Simulation summary

| compound | space group | system | functional | remark | result |
|---|---|---|---|---|---|
| Ag2HgGeSeS3 | Cm | Zn on Ag's site | a hydrogen-like model (on r²SCAN's band mass) | a hydrogen-like estimate | defect donor level below the conduction band edge 0.01 eV; distance of the deepest charge transition level from the closer band edge 0.01 eV |
| CuBC4N4 | P-43m | interstitial H | r²SCAN, against HSE06's band edges | - | defect donor level below the conduction band edge 3.96 eV; distance of the deepest charge transition level from the closer band edge 1.53 eV; defect acceptor level above the valence band edge 3.30 eV; formation energy of H_i⁺ at the VBM 0.74 eV |
| AlN | Fm-3m | Fe on Al's site | r²SCAN, against HSE06's band edges | - | defect donor level below the conduction band edge 4.70 eV; defect acceptor level above the valence band edge 2.37 eV; distance of the deepest charge transition level from the closer band edge 2.37 eV |
| Pb2ZrTiO6 | I4mm | point defect Tl_Pb | r²SCAN, against HSE06's band edges | - | defect donor level below the conduction band edge 2.71 eV; distance of the deepest charge transition level from the closer band edge 0.69 eV; dopant acceptor ionisation energy from the valence-band edge 0.69 eV |